Calculated properties

## trigonal HfTiPtSe₆ (P3m1, no. 156)
r2SCAN results
remark: doubtful: it includes the strain energy of another functional's geometry
heat of formation: -1.09 eV/atom

## rhombohedral KMg₄Sb₃ (R-3m, no. 166)
r2SCAN results
theoretical bandgap energy: 1.00 eV